Computed values

[SevenNet-0 (machine-learned potential)] trigonal MgS [No. 156], neutral Mg vacancy (V_Mg) (site 6 of 8), 64-atom simulation cell, Mg-rich chemical potentials: defect formation energy = 5.22 eV
[LDA] HfNbS4 [P2/m], sheet, 2 layers: work function = 5.63 eV
[PBEsol] C54 TiSi2 [Fddd], (010) surface, 12.3 Å film: surface energy = 2.18 J/m²
[PBEsol] Au: bulk modulus = 170 GPa [experimental value: bulk modulus = 167 GPa]
[MACE-MPA-0 (machine-learned potential)] SnGeSi [P3m1], neutral Si vacancy (next to 3 Ge and 1 Sn), 24-atom cell, from the pure elements: defect formation energy = 1.42 eV
[PBE+D3(BJ)] orthorhombic InGaAlP3 [No. 44], (010) face, 4.0 Å thick film: electron affinity = 3.79 eV
[SevenNet-l3i5 (machine-learned potential)] cubic Y2O3 [Ia-3]: energy of formation = -3.56 eV per atom [experimental value: formation enthalpy = -1905.3 kJ/mol (298 K)]
[PBE+D3(BJ)] AsSbSTe2, neutral S-on-As antisite defect (S_As) in a sheet, with +1.5% equibiaxial in-plane strain applied to a 35-atom cell (remark: doubtful): net spin moment of the cell = 0.000 μB, largest spin moment on one atom = 0.000 μB